DFT results

According to r2SCAN-D4//ωB97X-D3(BJ), the vapor-phase abstraction reaction of Ta(CH₃O)₅ with oxygen atoms producing Ta(CH₃O)₄(HCHO) and OH (remark: the same calculation in ωB97M-V missed its lab check on transition metals' reaction enthalpies) has a reaction enthalpy at 298 K of -65.1 kJ/mol.